Calculations on La2MnPt7P3 (I-4m2, #119) with r2SCAN meta-GGA yield a largest sphere-integrated spin magnetisation of 4.33 Bohr magnetons.
Calculations on CrPd2Pt9 (P4/mmm, #123) with r2SCAN meta-GGA yield a largest sphere-integrated spin magnetisation of 3.04 Bohr magnetons.